DFT results

[r2SCAN] Σ5 (001) coincidence-site-lattice twist boundary decorated with boron in body-centred cubic tungsten, interstitial impurity, 1.0 impurity atoms per nm²: minimum B–W separation = 2.23 Å, q_Bader(B solute) = -1.20 e, expansion normal to the boundary relative to the clean boundary = 0.04 Å